First-principles data

wurtzite gallium nitride
functional: PBEsol
lattice constant a: 3.183 Å
lattice constant c: 5.185 Å
density: 6.113 g/cm³
mean distance to the nearest neighbour: 1.946 Å
shortest distance between two atoms: 1.946 Å
observed: a = 3.189, c = 5.186 Å (wurtzite, 298 K), density 6.095 g/cm³

V$_{3}$ZnZr$_{2}$ (R-3m)
functional: PET-OMat-S (machine-learned potential)
formation energy: -0.03 eV/atom

β-germanium nitride, (0001) facet, 4.6 Å film
functional: HSE06@PBE
electron affinity: 5.36 eV

InS, P substituting for S in a sheet, 25% P
functional: r²SCAN
height between the outermost atoms: 5.061 Å
mean distance from the doped site to its 3 nearest neighbours: 2.498 Å
change in area per atom: 5.047 %